DFT results

| Formula | Symmetry | Case | Method | Remark | Computed energy band gap [eV] | expt. |
|---|---|---|---|---|---|---|
| ordered TiTa0.5Nb1.5(010) surface | P-1 | film thickness 5.3 Å | DFT (r2SCAN) | - | 0.00 | - |
| PtNi2 intermetallic | Cmcm | - | PBEsol+DMFT | - | 0.00 | - |
| Y4Pd2Ag intermetallic | R-3m | (10-11) face, film thickness 12.6 Å | HISS | - | 0.00 | - |
| IrAsTe | P21/c | (001) surface, 12.4 Å film | hybrid DFT (HSE06) | - | 0.66 | - |
| TiCo2Si | Fm-3m | (110) surface, 6.0 Å film | DFT (r2SCAN) | - | 0.00 | - |
| Zr2Rh2Au intermetallic | P4/mbm | (100) face, film thickness 3.7 Å | HISS | - | 0.00 | - |
| Li4Sc3InTe8 (lithium scandium indium telluride) | C2/m | - | hybrid DFT (HSE06) | - | 0.53 | - |
| BaPbRhGe2 (barium lead rhodium germanide) | Fmm2 | - | DFT (r2SCAN) | - | 0.00 | - |
| AgCl | P42/mnm | (100) surface, 10.6 Å film | PBEsol+D3(BJ) | - | 1.24 | bulk AgCl (Fm-3m): band gap = 3.3 eV (approximate) |
| TiP2O6F2 | P-3 | sheet, 1 layer | HSEsol | - | 4.94 | - |
| Sc6Sn2O (scandium tin oxide) | Fm-3m | (111) face, film thickness 5.1 Å | DFT-PBEsol | - | 0.00 | - |
| Fe2Pd6Au intermetallic | Fmmm | (010) face, film thickness 11.4 Å | hybrid DFT (HSE06) | - | 0.00 | - |
| Zr2NiP2 (zirconium nickel phosphide) | P63/mmc | (11-20) face, film thickness 5.6 Å | hybrid DFT (HSE06) | - | 0.00 | - |
| Al3InP3Sb | R3m | - | r²SCAN+D3(BJ) | - | 0.79 | - |
| Sr2CdAl7 intermetallic | P-4m2 | - | hybrid DFT (HSE06) | - | 0.00 | - |
| CsCl-type TmAu | Pm-3m | - | DFT (r2SCAN) | - | 0.00 | - |
| Hg2Al3GaSe4 | Cm | - | DFT (LDA) | - | 0.88 | - |
| NiAgZn4 intermetallic | C2/m | (100) face, film thickness 12.9 Å | DFT-PBEsol | - | 0.00 | - |
| Mg2B (magnesium boride) | P-3m1 | (11-20) face, film thickness 6.3 Å | hybrid DFT (HSE06) | - | 0.00 | - |
| Cu3BiSe4 (copper bismuth selenide) | Pmn21 | - | hybrid DFT (HSE06) | - | 0.00 | - |
| Cu3Au-type Ir3Ti(111) surface | - | film thickness 8.9 Å | PBEsol+DMFT | - | 0.00 | - |
| Y2LuSc3Pd6 intermetallic | Immm | - | HSE12s | - | 0.00 | - |
| HgCs2ClBr3(100) surface | Immm | film thickness 10.9 Å | DFT (r2SCAN) | - | 1.71 | - |
| Pd3Ge (palladium germanide) | Pnma | (010) face, film thickness 3.9 Å | hybrid DFT (HSE06) | - | 0.00 | - |
| PbSn4S5 | I4 | - | AM05 | doubtful: the cells may differ in a second way, such as a distortion that only some of them made, so their differences needn't come from the stated change | 0.46 | - |
| Mg2ZnN2 | I4/mmm | - | hybrid DFT (HSE06) | - | 1.34 | - |
| Ca3AgIn2 | P4/mmm | - | r²SCAN+SOC | - | 0.00 | - |
| PbMn2Cl6 (lead manganese chloride) | P-31m | (11-20) face, film thickness 12.9 Å | hybrid DFT (HSE06) | - | 4.26 | - |
| BaSrO2 | P-6m2 | (11-20) surface, 5.5 Å film | DFT (r2SCAN) | - | 1.22 | - |
| Ba5Ca intermetallic | P-62m | (10-10) face, film thickness 6.4 Å | HSE12s | - | 0.00 | - |
| Sc2CuS (scandium copper sulfide) | - | (110) film, thickness: approx. 10 Å, indexing: ordered cell | hybrid DFT (HSE06) | - | 0.00 | - |
| NbSiSb(101) surface | P4/nmm | film thickness 6.6 Å | HISS | - | 0.00 | - |